DFT results

HSE06 on r2SCAN geometries run on amorphous InGaZnO4 of low density (5.24 g/cm³), Zn atom (bonded to 4 O; 3.25 Å from the defect) at interstitial H (charge -1; as a hydroxyl; nearest metals Zn at 2.7 Å, In at 2.8 Å, Ga at 2.8 Å, In at 3.0 Å and Zn at 3.1 Å) (remark: such values missed their lab check; a learned potential made the glass; metals trap two of the electrons, and in HSE06 such forms are almost never as stable as charge +1; includes a lasting rearrangement of the glass; the sign means little, as η is near 1) finished: C_Q(⁶⁷Zn) = -11.5 MHz
HSE06 on r2SCAN geometries run on a-InZnO (In:Zn = 1:3), Zn atom (bonded to 5 O at 1.99 to 2.16 Å), quenched structure 4, no defects (remark: such values missed their lab check; a learned potential made the glass; the sign means little, as η is near 1) finished: C_Q(⁶⁷Zn) = -15.7 MHz
HSE06 on r2SCAN geometries run on amorphous In-Ga-Zn oxide (In:Ga:Zn = 5:1:6), Zn atom (bonded to 3 O; to 5 O without the defect; 3.47 Å from the defect) at interstitial H (charge -1; as a hydroxyl; nearest metals Zn at 2.4 Å, Zn at 2.5 Å, In at 2.6 Å, In at 2.6 Å and In at 3.1 Å) (remark: such values missed their lab check; a learned potential made the glass; it may ionize in a larger cell; metals trap two of the electrons, and in HSE06 such forms are almost never as stable as charge +1; includes a lasting rearrangement of the glass) finished: C_Q(⁶⁷Zn) = 51.5 MHz
HSE06 on r2SCAN geometries run on non-crystalline In–Ga–Zn oxide with [In]:[Ga]:[Zn] = 1:1:2, Zn atom (bonded to 4 O at 1.90 to 2.03 Å) (the lower in coupling of 2 such), quenched structure 1, no defects (remark: such values missed their lab check; a learned potential made the glass; the sign means little, as η is near 1) finished: C_Q(⁶⁷Zn) = 14.4 MHz
HSE06 on r2SCAN geometries run on non-crystalline In–Ga–Zn oxide with [In]:[Ga]:[Zn] = 2:1:1, Zn atom (bonded to 3 O; 2.55 Å from the defect) at interstitial H (charge -1; as a hydroxyl; nearest metals Ga at 2.4 Å, Zn at 2.5 Å, In at 2.6 Å, Zn at 2.7 Å and Ga at 3.1 Å) (remark: such values missed their lab check; a learned potential made the glass; metals trap two of the electrons, and in HSE06 such forms are almost never as stable as charge +1; includes a lasting rearrangement of the glass) finished: C_Q(⁶⁷Zn) = 33.2 MHz